Simulation summary

- amorphous In-Ga-Zn oxide (In:Ga:Zn = 2:2:1), 98 O atoms, defect-free, quenched sample 6: HSE06 on r²SCAN geometries (remark: such values missed their lab check; a learned potential made the glass) absolute oxygen-17 quadrupolar coupling C_Q averaged over all oxygen atoms 4.30 MHz, mean abs(C_Q) of ¹⁷O (60 sites, O–metal CN = 3) 4.94 MHz, mean abs(C_Q) of ¹⁷O (38 sites, O–metal CN = 4) 3.29 MHz